formula  symmetry  theory  net magnetic moment [μB/atom]
EuCu$_{4}$P$_{3}$  P4/mmm, #123  DFT-r2SCAN  0.83
Bi$_{4}$Se$_{3}$S$_{3}$  P2$_{1}$/m, #11  r2SCAN+rVV10  0.00
Na$_{2}$Au$_{3}$Sn  R$\bar{3}$m, #166  DFT-r2SCAN  0.00
K$_{2}$PtZn  P$\bar{3}$m1, #164  DFT-r2SCAN  0.00